The (110) surface of antiperovskite La3InO (Pm-3m) was studied in r2SCAN+rVV10, where its vacuum work function equals 2.79 eV.
B2 CaCd (Pm-3m) was studied in DFT (r2SCAN), where its bulk elastic modulus equals 35 GPa.
Bi₁₇O₃₄W₃ (No. 1) was studied in derived from displacements and Berry phases for the dielectric response (r2SCAN+U+rVV10), where its frequency of the softest polar mode equals 33 cm^-1.
BrDyH₂O₂ (No. 11) was studied in r2SCANh, where its E_form equals -2.23 eV/atom.
Ag₂GeHgS₂Se₂ (No. 5) was studied in hybrid DFT (HSE06), where its calculated band gap equals 0.90 eV.
Within DFT (r2SCAN), Fe₂Ni₃ (No. 12) is found to have a bulk elastic modulus of 199 GPa.
Within hybrid DFT (HSE06), Gd₂MgO₆Pt (No. 14) is found to have a calculated lowest direct bandgap of 3.91 eV.
pyrite iron disulfide was studied in r2SCAN+rVV10, where its D_calc equals 5.10 g/cm3, its energy relative to the most stable decomposition products equals 7 meV/atom and its E_coh equals 4.26 eV/atom. When it is measured, the density is 5.02 g/cm³ (pyrite) and the cohesive energy is 3.92 eV per atom (pyrite).
Within r2SCAN, from the optical spectrum, CoMnP (No. 62) is found to have an intraband plasma frequency of 2.14 eV.
Within hybrid DFT (HSE06), GeO₅PbSr (No. 15) is found to have a calculated band gap of 2.82 eV.
NdScGe (I4/mmm) was studied in r2SCAN+rVV10, where its bulk elastic modulus equals 73 GPa.
ordered Mg₀.₅Zn₀.₅Te (No. 115) was studied in Boltzmann equation in r2SCAN+rVV10, where its Wigner coherence term as a fraction of the total lattice thermal conductivity at 300 K (r2SCAN, Boltzmann transport) equals 0.38 %, its highest-to-lowest directional ratio of lattice thermal conductivity κl at 300 K obtained by solving the BTE with r2SCAN force constants equals 1.17, its lattice thermal conductivity along the least conductive direction at 300 K (BTE, r2SCAN) equals 10.64 W/m·K, its average frequency-normalised phonon linewidth at 300 K (Boltzmann transport, r2SCAN) equals 0.93 % and its orientation-averaged phonon thermal conductivity at 300 K from r²SCAN Boltzmann transport calculations equals 11.81 W/m·K.
Within DFT (r2SCAN), Ca₂CuSi (No. 38) is found to have an atomic volume of 24.1 Å³/atom.
Within r2SCAN+rVV10, La₈Nb₇O₃₂V (No. 3) is found to have an E_form of -3.45 eV/atom.
Within r2SCAN+rVV10, AgIn2AsS2 (I-4m2) is found to have an E_form of -0.46 eV/atom.
Within hybrid DFT (HSE06), CaGd₂O₄ (No. 227) is found to have a calculated band gap of 5.36 eV.